Relaxed structures from a DFT study of a free-standing (101) film of 6 cation layers cut from polar orthorhombic (Pca21) ZrO2; polar axis c, with 1 × (F⁻ added on the positive face and O replaced by F on the negative face) per 37 Å² cell

They can include metastable forms, forms that only their symmetry keeps from distorting, and reference structures, such as a clean host or a free molecule. Many lattices were held, and may come from another functional. Learned potentials proposed many of the starting structures, and made any amorphous part.

A film (2 F, 23 O and 12 Zr atoms), relaxed in r2SCAN+rVV10:
37
Lattice="5.0622 0 0 0 7.3253 0 0 0 26.8" pbc="T T F"
F 0.748 0.323 7.023
O 4.606 3.011 8.654
Zr 1.366 0.132 8.824
O 2.485 5.715 8.763
O 2.151 2.105 8.88
Zr 1.15 4.011 9.095
O 0.074 5.861 9.266
Zr 3.703 2.191 10.249
O 0.265 0.939 10.481
O 2.71 0.194 10.609
Zr 3.671 5.674 10.576
O 2.497 3.954 10.659
O 5.028 3.878 11.046
Zr 1.335 0.31 12.238
O 2.752 2.108 12.328
O 4.73 6.43 12.347
Zr 1.391 3.726 12.54
O 2.309 5.644 12.467
O 0.326 1.986 13.138
O 2.342 0.246 14.105
Zr 3.691 5.778 14.068
O 0.342 4.559 14.232
Zr 3.703 1.835 14.251
O 2.78 3.767 14.328
O 4.706 0.06 14.957
O 2.277 1.869 16.04
Zr 1.407 3.91 15.963
O 2.622 5.784 15.981
O 4.816 2.571 16.099
Zr 1.207 7.323 16.252
O 0.301 5.367 16.909
Zr 3.56 1.935 17.586
O 4.925 0.42 17.778
O 2.792 3.846 17.769
Zr 3.704 5.876 17.935
O 2.462 0.201 17.997
F 4.056 5.462 19.777
